With DFT (r2SCAN), we obtain for Co₅GaS₈ [F4̄3m, No. 216] an energy above the convex hull of 20 meV per atom, a cohesive energy per atom of 4.15 eV per atom and a volumetric mass density of 4.77 g/cm³. With DFT (r2SCAN), we obtain for Sr3Ga2O6 [I4/mmm] a phonon contribution to the Helmholtz free energy (T = 50 K) of 54 meV per atom, a phonon contribution to the Helmholtz free energy (T = 100 K) of 52 meV per atom, a phonon contribution to the Helmholtz free energy (T = 200 K) of 41 meV per atom, a phonon contribution to the Helmholtz free energy (T = 298 K) of 21 meV per atom, a phonon contribution to the Helmholtz free energy (T = 600 K) of -78 meV per atom and a phonon contribution to the Helmholtz free energy (T = 1000 K) of -267 meV per atom. Calculations on C₇H₆BFO₃ [P1̄, No. 2] with r2SCAN+rVV10 yield a first moment of the normalized carbon partial phonon density of states of 863 1/cm, a first moment of the normalized hydrogen partial phonon density of states of 1674 1/cm, a first moment of the normalized boron partial phonon density of states of 885 1/cm, a first moment of the normalized oxygen partial phonon density of states of 481 1/cm and a first moment of the normalized fluorine partial phonon density of states of 351 1/cm. With r2SCAN and r2SCAN+rVV10, we obtain for MgHg₂S₃ [Cmc2₁, No. 36] (remark: signs depend on the cell's orientation) a purely electronic Pockels coefficient r33 of -2.90 pm/V, a purely electronic Pockels coefficient r23 of 1.83 pm/V, a purely electronic Pockels coefficient r42 of 1.80 pm/V, a purely electronic Pockels coefficient r51 of 1.46 pm/V and a purely electronic Pockels coefficient r13 of 1.49 pm/V. Calculations on Sr₃TeSe₂ [P3̄m1, No. 164] (at T = 600 K) with r2SCAN+rVV10 yield a cutoff frequency for 50% of the phonon heat transport of 64 1/cm and a cutoff frequency for 90% of the phonon heat transport of 114 1/cm. With DFT (r2SCAN), we obtain for purple plague (AuAl2) [Fm-3m] a phonon cut-off frequency ν_max of 326 1/cm, an average phonon frequency ⟨ω⟩ of 204 1/cm, a ΘD from the first moment of the phonon DOS of 391 K, a max. phononic bandgap width of 85 1/cm, a zero-point energy correction of 37.9 meV per atom and a cV(298 K) of 0.272 kJ/(kg K). When AuAl2 (Fm-3m) is measured, the Debye temperature is 297 K (CaF2 type, calorimetric, from 1.4-4.2 K heat capacity, low-temperature calorimetry). Calculations on Ba2OI2 [Ibam] (at 600 K) with r2SCAN+rVV10 yield a lattice thermal conductivity κL in the a direction of 0.37 W m⁻¹ K⁻¹, a b-axis lattice thermal conductivity of 0.39 W m⁻¹ K⁻¹ and a c-axis phonon thermal conductivity kph of 0.88 W m⁻¹ K⁻¹. With DFT (r2SCAN), we obtain for monoclinic zirconium(IV) oxide [P2₁/c, No. 14] a hole polaron coupling constant α of 3.6 and a Fröhlich coupling constant αe of 3.0. Calculations on Li₃TbBi₂ [P3̄m1, No. 164] with hybrid DFT (HSE06) yield a Seebeck coefficient Sa of the undoped material at 300 K of -176 uV/K, a Seebeck coefficient Sa of the undoped material at 600 K of -153 uV/K, a Seebeck coefficient Sa of the undoped material at 900 K of -136 uV/K, a Seebeck coefficient Sc of the undoped material at 300 K of 138 uV/K, a Seebeck coefficient Sc of the undoped material at 600 K of 123 uV/K and a Seebeck coefficient Sc of the undoped material at 900 K of 116 uV/K. With hybrid DFT (HSE06), we obtain for IrAsS [Pca2₁, No. 29] an optical permittivity ε_opt of 12.4, a refractive index of 3.53, a Δn of 0.031, a below-bandgap Fresnel reflectance of 0.312 and an electronic polarizability of 9.28 Å³ per formula unit. Calculations on divanadium trioxide [P1̄, No. 2] with r2SCAN+U and HSE06 yield a wavenumber ν̃ of the most intense IR line of 509 1/cm, an integrated intensity of the strongest infrared absorption band of 1131 km/mol, an infrared intensity sum of 5151 km/mol and a max. polar LO freq. of 820 1/cm. With r2SCAN+SOC, we obtain for electrons in BaS2 [C2/c] a maximum power factor divided by relaxation time at 300 K of 73 ×10¹⁰ W/(m K² s), a maximum power factor divided by relaxation time at 600 K of 120 ×10¹⁰ W/(m K² s) and a maximum power factor divided by relaxation time at 900 K of 150 ×10¹⁰ W/(m K² s). Calculations on BaRuIrO₆ [P312, No. 149] (at T = 300 K) with DFT (r2SCAN) yield a percentage ratio of third-order to harmonic forces under classical thermal sampling of 16, a four-phonon scattering as a percentage of all scattering of heat-carrying phonons of 8 and a percentage of lattice thermal conductivity from wave-like tunnelling of 4. With r2SCAN+U, we obtain for Ca2NiMnO6 [P312] (remark: without LO-TO splitting) a top zone-centre optical mode of 683 1/cm. Calculations on Mn3TeO6 [R-3] (at 600 K) with r2SCAN+U yield a percentage ratio of third-order to harmonic forces under classical thermal sampling of 21, a four-phonon scattering as a percentage of all scattering of heat-carrying phonons of 15 and a percentage of lattice thermal conductivity from wave-like tunnelling of 31. With DFT (r2SCAN), we obtain for NiRhP [P4/nmm] a Tc (μ* = 0.10) of 0.00 K and a Tc (μ* = 0.16) of 0.00 K.